RPBE//r2SCAN+rVV10 run on crystalline YF₃ (space group Pnma), etch reaction YF3(s) + 2 NH3(g) → YF3(NH3)2(g) (remark: only r2SCAN+rVV10 has a lab check's verdict) finished: overall reaction energy, normalized per atom removed = 0.72 eV
DFT (r2SCAN) run on Σ67 (972)[-111] symmetric tilt grain boundary in fcc Cu finished: minimum Cu–Cu separation = 2.25 Å
rev-vdW-DF2 run on Rh_2 on the (101) face of α-cristobalite SiO₂, single silanol number 4.9 OH/nm², lowest-energy structure found, unreacted with the surface (remark: the same calculation in r2SCAN+rVV10 missed its lab check; may include a change of the surface itself; rests on an intact structure that is metastable against reacting with the surface) finished: binding energy per atom relative to isolated adatoms (positive = bound) = 0.81 eV, reaction energy for cluster(N) → cluster(N−1) + isolated adatom, all adsorbed = 1.62 eV
HISS run on InGaZnO4 (space group P2/m), Au on Ga's site, with its cations ordered, net spin 1 μB at charge +1 and 0 μB at charge 0 (remark: such barriers missed their lab check, and real ones can be far lower) finished: classical barrier to electron trapping by the defect in charge state +1, from configuration-coordinate curves = 0.94 eV, Marcus barrier for conduction-band electron capture by the +1 charge state = 0.97 eV, Eb,p (classical, CC diagram, q = 0 before capture) = 0.00 eV, activation barrier for capture of a hole at charge 0, Marcus model = 0.00 eV
r2SCAN+rVV10 run on polar o-ZrO₂ with 6.25% of the cations replaced by Gd and 1.56% of the O sites left vacant as compensation, (001) film, εxx = εyy = -3%, single SQS cell (Zr₃₀Gd₂O₆₃) finished: mean Bader charge on Gd atoms = 2.21 e, mean Bader charge on Zr atoms = 2.68 e, mean Bader charge on O atoms = -1.35 e
rev-vdW-DF2 run on Ir(acac)(CO) adsorbed on the Ir(211) surface, acac: acetylacetonate finished: shortest Ir-Ir bond length at the adsorbate/surface interface = 2.61 Å, minimum adsorbate–surface C–Ir distance = 2.15 Å, minimum adsorbate–surface O–Ir distance = 2.00 Å, maximum C-C bond length within the adsorbate = 1.51 Å, d_max(C-O) within the adsorbate = 1.37 Å, d(Ir–O) in the adsorbate = 2.19 Å
transition-state theory on optB88-vdW//r2SCAN+rVV10 run on O-terminated TiN(111) with 1 ML O on the sites of the next N layer and H on 1/3 of the O atoms, reaction O-H* + RuO4 → O* and (RuO4·H)*, 0.93 nm² supercell, gas pressure 10 Pa (remark: r2SCAN+rVV10 missed its lab check on sticking probabilities; includes a rearrangement of the surface) finished: log10 of the surface reaction rate constant relative to the adsorbed state, k in s⁻¹, T = 250 °C = 12.6
ωB97M-V/SMD//B3LYP-D4 run on conversion of HCl and Ga(OH)₂(SbH₂)(H₂O) to GaCl(OH)₂(H₂O) and SbH₃ in an aqueous medium, non-ionized species at 1 mol·L⁻¹ in pure water, solvent not modeled explicitly (remark: checked against only a few measurements) finished: reaction free energy at 25 °C = -64.1 kJ mol⁻¹, ΔE_elec of reaction = -60.1 kJ mol⁻¹